DFT-HSE06 predicts that R-Nb2O5 has a theoretical minimum vertical gap between the valence and conduction bands of 4.44 eV. Measurements on Nb2O5 (orthorhombic, Pbam) find a band gap of 3.5 eV.
Boltzmann equation in the hybrid HSE06 predicts that ordered Hf0.25Zr0.75O2 in P1 has an off-diagonal share of the lattice thermal conductivity at 300 K in an HSE06 BTE calculation of 6.00 %, a κph anisotropy ratio (max/min, 300 K, HSE06-BTE) of 1.17, a phonon thermal conductivity κph in the direction where it is lowest, from the Boltzmann equation with HSE06 at 300 K of 7.54 W/m-K, an average phonon linewidth-to-frequency ratio at 300 K from the Boltzmann transport equation with HSE06 of 1.90 % and a HSE06 lattice thermal conductivity κ_lat at 300 K, averaged over x, y and z of 8.1 W/m-K.
DFT-r2SCAN gives the (11-22) surface of RbCuS in P63/mmc (another cut) (remark: may be polar) a γ_surf of 0.3 J/m^2.
r²SCAN+DMFT at 600 K gives TlNi4O8 in I4/m (double counting: following, bands: r2scan, kelvin: 600) a relative change in resistivity for a tenfold reduction in the assumed scattering rate of 56 %.
DFT-r2SCAN gives a (213)-oriented surface of BeMoO4 in F-43m a γ_surf of 0.4 J/m^2.
a thermal average over PBEsol's bands (fitted to HSE06's) predicts that BaMgZnP2 in P3m1 (carriers: electrons) has a HSE06 conductivity effective mass of electrons of 0.413 m_0.
B3LYP gives NaScTi15O32 in Pm a static dielectric constant ε0 of 39.
DFT-r2SCAN gives Na3AlF6 in R3 a hydrostatic piezoelectric strain constant of 10.5 pC/N, a minimum principal piezoelectric strain coefficient for a field along the polar axis of -7.0 pC/N, a maximum shear piezoelectric coefficient of 24.4 pC/N and a max. thickness-shear k² of 15.8 %.